Calculated properties

Cr6 Ge6 Y1(10-11) surface (P6/mmm, #191), 7.7 Å film | PBEsol (remark: doubtful) | WF 4.60 eV
Ca5 Sr1 Te6 (C2/m, #12), substitutional Se impurity at the Te site (Se_{Te}) (site 1 of 2), 1 in 18 | PBEsol | energy of substitution -0.61 eV
Cd2 S2 Se3 Zn3 (R3m, #160) | HISS | computed bandgap 2.16 eV
Co1 Cr1 Pt2 (P4/mmm, #123), neutral antisite Co on the Pt sublattice (Co_{Pt}), 32-atom cell, from the pure elements | SevenNet-l3i5 (machine-learned potential) | formation enthalpy 0.52 eV
Ag3 Sn4 (P-1, #2), substitutional Au impurity at the Ag site (Au_{Ag}) (10-fold site), 1 in 15 | GAM | D(E) averaged from about 0.4 eV below to about 0.4 eV above EF 0.385 states/eV per atom
Cu3 Rh1 (I4/mmm, #139) | LDA | D(E) averaged from about 0.2 eV below to about 0.2 eV above EF 0.683 states/eV per atom | average Fermi velocity 2.215 10⁵ m/s
In2 Ni9 Sc1 (R-3m, #166), substitutional Lu impurity at the Sc site (Lu_{Sc}), 1 in 4 | r2SCAN+rVV10 | D(E) averaged from about 0.4 eV below to about 0.4 eV above EF 0.929 states/eV per atom | near-EF spin polarization -39.98 % | net spin magnetisation per cell 12.52 μ_B | maximum site-projected spin moment 0.475 μ_B
Nb4Mn4Ni4Al3Ga (P-43m) | r2SCAN | formation energy -0.20 eV atom⁻¹
Ag1 Ni1 Se3(010) surface (C2/m, #12), 11.6 Å film | PBEsol | computed bandgap 0.00 eV
Al5 Ga2 In1 N8 (Pmm2, #25), neutral antisite Ga on the Al sublattice (Ga_{Al}) (site 4 of 4), 32-atom cell, from the pure elements | r2SCAN | formation enthalpy 2.52 eV
Ge1 Se4 Sr2 (Ama2, #40), substitutional Cl impurity at the Se site (Cl_{Se}) (3-fold site), 1 in 16 | r2SCAN+rVV10 | energy of substitution -0.29 eV
Ag1 Ba1 Mg2 Si1 (I4mm, #107), neutral antisite Si on the Mg sublattice (Si_{Mg}), 25-atom cell, from the pure elements | r2SCAN+SOC (remark: doubtful: it includes the strain energy of another functional's geometry) | formation enthalpy 0.40 eV
Cu1 Mo2 Ru1(110) surface (P4mm, #99), 9.0 Å film | LDA | D(E) averaged from about 0.2 eV below to about 0.2 eV above EF 0.998 states/eV per atom
Nb2Sn2S7Se (P3m1), Ga substituting for Nb (next to 3 S and 3 Se), 1 in 6 | HSE06+D3(BJ) | D(E) averaged from about 0.4 eV below to about 0.4 eV above EF 0.203 states/eV per atom
scandium(III) iodide (ScI3), substitutional Y impurity at the Sc site (Y_{Sc}) in a sheet, 1 in 8 | PBEsol | valence band maximum below the vacuum level 6.20 eV
As1 Fe3 P2 Ti3 (P-62m, #189) | mBEEF | volume 12.3 A^3/atom